{"formula": "HfZrN2O", "sg": "I4mm", "case": "+0.5% uniaxial strain along [110]", "xc": "MACE-MPA-0 (machine-learned potential)", "energy relative to the unstrained cell [meV/atom]": 0.268, "uniaxial stress, positive in tension [GPa]": 0.962}
{"formula": "BaCF", "sg": "C2/m", "case": "ε_biax = +2.4% in the (001) plane", "xc": "r2SCAN meta-GGA", "energy relative to the unstrained cell [meV/atom]": 5.715, "mean in-plane stress, positive in tension [GPa]": 1.716}
{"formula": "Pb4S2SeTe", "sg": "P4mm", "case": "+3% uniaxial strain along [100]", "xc": "r2SCAN meta-GGA", "energy relative to the unstrained cell [meV/atom]": 4.472, "uniaxial stress, positive in tension [GPa]": 1.607}
{"formula": "NbIrCo", "sg": "P63/mmc", "case": "+2.4% uniaxial strain along [11-20]", "xc": "PET-OMat-S (machine-learned potential)", "energy relative to the unstrained cell [meV/atom]": 7.851, "uniaxial stress, positive in tension [GPa]": 7.405}
{"formula": "AlGa3P4", "sg": "P3m1", "case": "+1.8% shear strain between [0001] and [1-100]", "xc": "r2SCAN meta-GGA", "energy relative to the unstrained cell [meV/atom]": 0.922, "shear stress [GPa]": 0.806}
{"formula": "ferroelectric NbLiO3", "sg": "R3c", "case": "ε_biax = +1% in the (0001) plane", "xc": "PET-OMat-S (machine-learned potential)", "energy relative to the unstrained cell [meV/atom]": 1.389, "mean in-plane stress, positive in tension [GPa]": 1.959}
{"formula": "InZrHf", "sg": "P4/nmm", "case": "ε_biax = -1.2% in the (110) plane", "xc": "PET-OMat-S (machine-learned potential)", "energy relative to the unstrained cell [meV/atom]": 4.590, "mean in-plane stress, positive in tension [GPa]": -2.679}
{"formula": "orthorhombic LaScO3", "sg": "Pnma", "case": "+0.8% biaxial strain in the (001) plane", "xc": "DFT (PBEsol)", "energy relative to the unstrained cell [meV/atom]": 1.358, "mean in-plane stress, positive in tension [GPa]": 2.061}
{"formula": "Ga2Al4N5P", "sg": "P3m1", "case": "+2.25% biaxial strain in the (11-20) plane", "xc": "PET-OMat-S (machine-learned potential)", "energy relative to the unstrained cell [meV/atom]": 11.97, "mean in-plane stress, positive in tension [GPa]": 6.750}
{"formula": "wurtzite BeTe", "sg": "P6_3mc", "case": "ε_biax = +0.75% in the (11-20) plane", "xc": "GFN1-xTB (tight binding)", "energy relative to the unstrained cell [meV/atom]": 1.494, "mean in-plane stress, positive in tension [GPa]": 1.473}
{"formula": "ordered AlP0.5As0.5", "sg": "Pmc2_1", "case": "ε_[100] = +1.5%, uniaxial", "xc": "DFT (PBEsol)", "energy relative to the unstrained cell [meV/atom]": 1.659, "uniaxial stress, positive in tension [GPa]": 1.651}
{"formula": "TiHgCu2SSe3", "sg": "Cm", "case": "[001]–[010] shear strain: +3%", "xc": "DFT (PBEsol)", "energy relative to the unstrained cell [meV/atom]": 0.768, "shear stress [GPa]": 0.379}
{"formula": "Ba2Pd2SiGe5", "sg": "Amm2", "case": "+3.6% shear strain between [010] and [100]", "xc": "r2SCAN meta-GGA", "remark": "doubtful", "energy relative to the unstrained cell [meV/atom]": 1.782}
{"formula": "Pt2W", "sg": "Immm", "case": "ε_biax = +2% in the (001) plane", "xc": "PET-OMAD-S (machine-learned potential)", "energy relative to the unstrained cell [meV/atom]": 20.70, "mean in-plane stress, positive in tension [GPa]": 10.72}
{"formula": "GeGa2O4", "sg": "Ama2", "case": "ε_biax = +2% in the (010) plane", "xc": "GFN1-xTB (tight binding)", "energy relative to the unstrained cell [meV/atom]": 5.343, "mean in-plane stress, positive in tension [GPa]": 2.694}
{"formula": "ordered CaAs0.25P2.75", "sg": "P1", "case": "+2% biaxial strain in (100), no Poisson relaxation", "xc": "MACE-MPA-0 (machine-learned potential)", "energy relative to the unstrained cell [meV/atom]": 5.343, "mean in-plane stress, positive in tension [GPa]": 1.805}